Q: What does MS-PBEl give for a S-for-Te substitution (S(Te)) in Pd2Te3 (space group #167) (1 in 18) (remark: doubtful: it includes the strain energy of another functional's geometry)?
A: The substitution energy is 0.71 eV.

Task: estimate the r2SCAN+rVV10 result for a P-for-S substitution (P(S)) (site 4 of 8) in ZrSn3S8 (space group #156) (1 in 24).
Answer: net spin magnetic moment per cell 1 μ_B and largest atomic spin magnetic moment 0.456 μ_B

Q: What does r2SCAN+rVV10 give for Ca4FeO5 (space group #87) (remark: doubtful: the run may have ended in a false, metastable or unconverged electronic or spin state)?
A: The theoretical electronic band gap is 0.00 eV.

Task: estimate the HSE06 result for a neutral O vacancy (4-fold site) in BaTi4O6 (space group P4/mmm) (33-atom cell, from the pure elements) (remark: doubtful: it includes the strain energy of another functional's geometry).
Answer: energy of formation 6.78 eV

Task: estimate the PBEsol result for a (100) thin film of RbO2 (about 10 Å thick, with Ba for the outermost Rb).
Answer: theoretical electronic band gap 0.00 eV

Task: estimate the MACE-MPA-0 (machine-learned potential) result for InGa6P7 (space group #146).
Answer: polycrystalline shear modulus in the Voigt-Reuss-Hill approximation 40.83 GPa, E_Hill 104.4 GPa, C11 137.5 GPa, C12 51.73 GPa, C13 46.11 GPa and C33 144.1 GPa

Q: What does LDA give for the Ir7Rh3 (010) surface (space group #12) (5.7 Å film)?
A: The theoretical electronic band gap is 0.00 eV.

Task: estimate the r2SCAN result for a Sn-for-In substitution (Sn(In)) in Sr2MgIn2 (space group #127) (1 in 12).
Answer: unit cell dimension a 8.018 Å, lattice constant c 5.186 Å, ⟨d⟩ from the doped site to its 9 NNs 3.351 Å and volume change per atom -0.241 %